r2SCAN gives a Zn atom (bonded to 5 O; to 4 O without the defect; 3.09 Å from the defect) at interstitial H (charge -1; as a hydroxyl; nearest metals Ga at 2.5 Å, Ga at 2.5 Å, Ga at 2.8 Å, Ga at 2.9 Å and In at 3.0 Å) in amorphous InGaZnO4 (remark: such values missed their lab check; a learned potential made the glass; metals trap two of the electrons, and in HSE06 such forms are almost never as stable as charge +1; includes a lasting rearrangement of the glass) a ⁶⁷Zn quadrupolar coupling constant C_Q of 16.5 MHz and a ηQ of 0.87.